First-principles data

- HfV8MoW2 (space group P3m1): revTPSS DOS within ~0.4 eV of E<sub>F</sub> 0.750 states/eV per atom
- Ti<sub>3</sub>IrRhIn<sub>3</sub> (space group P-6): LAK DOS within ~0.4 eV of E<sub>F</sub> 0.470 states/eV per atom
- ScNiSi3 (space group Cmmm): DFT-r2SCAN DOS within ~0.4 eV of E<sub>F</sub> 0.237 states/eV per atom
- CaMg<sub>8</sub> (space group I4/mmm), Li substituting for Mg (Li<sub>Mg</sub>) (next to 1 Ca and 11 Mg), 1 in 24: optB86b-vdW DOS within ~0.4 eV of E<sub>F</sub> 0.492 states/eV per atom